When the Al–Si complex (Al_Ge–Si_Ge) in quartz-type germania (q = -1, point group C1) is calculated with RPBE at r2SCAN's lattice, the average distance between the defect Si atom and 4 neighboring O atoms is 1.643 Å and the average distance between the defect Al atom and 4 neighboring O atoms is 1.764 Å.